Simulation summary

kesterite Cu$_{2}$ZnSnSe$_{4}$ was studied in DFT-r2SCAN, where its rms displacement along one axis at 0 K (Cu) equals 0.054 Å, its rms displacement along one axis at 0 K (Zn) equals 0.049 Å, its rms displacement along one axis at 0 K (Sn) equals 0.039 Å and its rms displacement along one axis at 0 K (Se) equals 0.043 Å.

Holes in SnGeO$_{4}$ (space group Cmmm, orthorhombic) was studied in r2SCAN+SOC, where its Seebeck coefficient at 900 K (doping 1e+18 per cm³) equals 696 μV/K, its Seebeck coefficient at 900 K (doping 1e+19 per cm³) equals 498 μV/K, its Seebeck coefficient at 900 K (doping 1e+20 per cm³) equals 303 μV/K and its Seebeck coefficient at 900 K (doping 1e+21 per cm³) equals 136 μV/K.